First-principles data

Q: What does PBE0-D3(BJ)//ωB97X-D3(BJ) give for the gas-phase electron-impact dissociative ionization e + CHCl → CCl⁺ + H + 2e (remark: a ground state's spin is unsure)?
A: The thermochemical reaction threshold ΔE(0 K) is 12.29 eV.

Task: estimate the ωB97M-V//ωB97X-D3(BJ) result for the gas-phase ion-pair formation e⁻ + SiF4(thf) → SiF3(thf)⁺ + F⁻ + e⁻ (thf: tetrahydrofuran) (remark: not checked against measurements).
Answer: thermochemical reaction threshold ΔE(0 K) 8.45 eV